DFT results

1. β-zirconium nitride bromide: DFT-LDA bulk modulus 59 GPa
2. CsTaCl3 [P6_3/mmc]: MACE-MPA-0 (machine-learned potential) bulk modulus 18 GPa
3. krypton (Kr) [Fm-3m], at 4 GPa: rVV10 bulk modulus 27 GPa [experiment: Kr (solid, Fm-3m) at ambient pressure: bulk modulus = 3.34 GPa (4 K, piston-cylinder compression)]
4. Ti3Ni4 [I4/mmm]: PET-OMat-S (machine-learned potential) bulk modulus 152 GPa
5. SrZn4Ge3 [P4/mmm]: HSE06 hybrid DFT bulk modulus 63 GPa
6. W5Al2C3 [R-3m]: PET-OMat-S (machine-learned potential) bulk modulus 216 GPa
7. Sr6SbP5 [P31m]: PET-OMat-S (machine-learned potential) bulk modulus 41 GPa
8. La3Ga [P4/mmm]: r2SCAN meta-GGA bulk modulus 28 GPa
9. wurtzite CdTe [P63mc]: WC bulk modulus 42 GPa [experiment: CdTe (phase not stated): bulk modulus = 42.4 GPa (298 K, adiabatic, from measured elastic constants)]
10. Cs3RbBr4 [Im-3m]: GGA-PBEsol bulk modulus 16 GPa
11. Lu2ZnSi2 [Immm]: GGA-PBEsol bulk modulus 98 GPa
12. PbGeSi4N8 [Pm]: GFN1-xTB (tight binding) bulk modulus 137 GPa